DFT results

[DFT (r2SCAN)] Au1 Cu1 Te2 in P3m1: DOS within ~0.2 eV of E_F = 0.671 states/eV per atom, mean carrier speed at the Fermi energy = 5.577 10⁵ m/s, free-carrier plasma energy averaged over all directions = 4.687 eV, ab-plane unscreened plasma frequency = 4.903 eV, Drude ħω_p (c-axis component) = 4.223 eV, ρ_0λ averaged over transport directions = 13.38 10⁻¹⁶ Ω m²
[AM05] Ag1 Al1 Zr2 in P4/mmm: DOS within ~0.2 eV of E_F = 0.794 states/eV per atom, mean carrier speed at the Fermi energy = 3.635 10⁵ m/s
[rev-vdW-DF2] Ge4 Pb1 Si3 in R3m: V/N = 24.7 Å^3/atom
[HISS] Y4C3 in I-43d: CBM effective mass = 0.27 mₑ
[hybrid DFT (HSE06)] Pt1 V4 in R-3m: formation energy per atom = -0.36 eV atom⁻¹
[SevenNet-l3i5+D3(BJ) (machine-learned potential)] YScO2S in P4mm: formation energy per atom = -3.18 eV atom⁻¹
[DFT (r2SCAN)] Al1 K1 S2 in R-3m: lowest q = 0 optical phonon frequency ν_opt (minus sign if imaginary) = 119.6 cm^-1, mean κ_lat (T = 300 K) = 4.820 W/(m·K), lattice contribution to the thermal conductivity normal to the c axis at 300 K = 5.408 W/(m·K), lattice thermal conductivity parallel to c (300 K) = 3.642 W/(m·K), direction-averaged lattice contribution to the thermal conductivity at 300 K with every element isotopically pure = 4.852 W/(m·K)
[rev-vdW-DF2] CaBiS2Br in C2/m: v_t (polycrystal) = 1.988 km s⁻¹, Debye temperature from elastic constants = 219.5 K